Computed values

| Compound | Space group | Functional | London penetration depth λL in the clean limit [nm] | Coherence length ξ of the defect-free superconductor from r2SCAN, with any correction for spin-orbit interaction [nm] | λep⟨(ħω)²⟩ in r²SCAN, including any correction for spin–orbit coupling [meV²] | Logarithmic average phonon frequency ω_log in r2SCAN, including any spin-orbit correction [meV] |
|---|---|---|---|---|---|---|
| As1 Sc4 Se3 | No. 139 | r2SCAN meta-GGA | 50 | 2865 | 149 | 18.0 |